r²SCAN run on full-Heusler Rh₂MnSb (Fm3̄m, cubic) finished: spontaneous magnetization = 1.04 T, P(EF) = -26 %